Calculated properties

* 3C-SiC, P in an interstitial position (P_i), q = +5: PBEsol (partly with r2SCAN force constants) + T-matrix (remark: not checked against measurements; the defect's scattering is probably a little low; a charged defect's resonance can depend on the cell's size) lowest phonon resonance frequency (sharp or broad resonance) in the scattering phase shifts 4.5 THz